Simulation summary

Within PBEsol+SOC, orthorhombic NaMg2InSe2S2 (Fmm2) (remark: doubtful: it includes the strain energy of another functional's geometry) is found to have an E_form of -1.04 eV atom⁻¹.
Within RPA@r2SCAN, TaNiGe (P-6m2) is found to have an E_form of -0.32 eV atom⁻¹.
MnMg3Se4 (P-42m) was studied in GGA-PBEsol, where its E_form equals -0.97 eV atom⁻¹.
orthorhombic scandium indium nitride (ScInN2) (Cmmm) was studied in DFT-LDA, where its E_form equals -1.10 eV atom⁻¹.
monoclinic Cd5HgS4Se2 (C2) was studied in BEEF-vdW, where its E_form equals -0.48 eV atom⁻¹.
Within r2SCAN+D3(BJ)-ATM, KRb3Cl4F4 (Amm2) (remark: doubtful: it includes the strain energy of another functional's geometry) is found to have an E_form of -2.05 eV atom⁻¹.
Within HSE06+D3(BJ), triclinic HfZrTiTeO5 (P1) is found to have an E_form of -2.82 eV atom⁻¹.
Within r2SCAN+SOC, tetragonal hafnium niobium phosphide (HfNb3P2) (I4mm) is found to have an E_form of -0.87 eV atom⁻¹.